We ran r2SCAN meta-GGA on V_O+H near the SiO$_2$/4H-SiC polar-face interfaces (3.1 Å inside the amorphous SiO$_2$ layer from interface 1, which it forms with the Si face ((0001)) of 4H-SiC) (remark: one site in one model; not checked against measurements) and found that its binding energy (positive if bound) relative to interstitial H 4.1 Å into the amorphous SiO2 (Fermi level at the VBM of 4H-SiC) is 1.20 eV, its binding energy (positive if bound) relative to interstitial H 4.1 Å into the amorphous SiO2 (Fermi level at mid-gap of 4H-SiC) is 1.53 eV and its binding energy (positive if bound) relative to interstitial H 4.1 Å into the amorphous SiO2 (Fermi level at the CBM of 4H-SiC) is 0.69 eV.